Within transition-state theory on r²SCAN+rVV10, bis(cyclopentadienyl)cobalt adsorbed on a full inhibitor layer of bis(dimethylamino)dimethylsilane (bound by SiMe2(NMe2)2 + H* → SiC4H12N* + C2H7N; 2.1 per nm²), less one molecule per cell, on amorphous SiO2 with 4.1 OH/nm² (1.45 nm² supercell, gas pressure 10 Pa) (remark: not checked against measurements; one patch of a glass that a learned potential made; the reference layer relaxed to a lower form; the slab has a lower form; with estimated vibrations) is found to have a log10 of the equilibrium fractional coverage by the intact molecule, ignoring reactions (250 °C) of -6.6.